Task: estimate the optB88-vdW//r2SCAN+rVV10 result for the reaction MoO2Cl2 → MoOCl2* + O* at a full inhibitor layer of hexafluoroacetylacetone (enol) (bound by Hhfac → C5HO2F6* + ½ H2; 2.6 per nm²) on pristine Mo(110) (1.54 nm² cell) (remark: not checked against measurements; other bonds change too; the inhibitors move aside, over an unknown barrier).
Answer: reaction energy (from the separated reactants to the adsorbed products) -1.70 eV

Q: What does optB88-vdW//rev-vdW-DF2 give for the reaction C2H2* → CHC* + H* on Ru(10-15) (remark: not checked against measurements)?
A: The reaction energy (each species adsorbed separately) is -0.54 eV.